DFT results

polar Pca2₁ phase of ZrO2 with 3.12 cat.% Mg and compensating vacancies on 1.56% of O sites, clamped to the polar phase's (111) plane at 0% biaxial strain, in its own lowest orientation, one quasi-random Zr31MgO63 cell by r²SCAN+rVV10 => effective coordination number of Mg 5.5, mean bond length of Mg 2.106 Å, effective coordination number of Zr 6.7, mean bond length of Zr 2.143 Å, effective coordination number of O 3.4, mean bond length of O 2.142 Å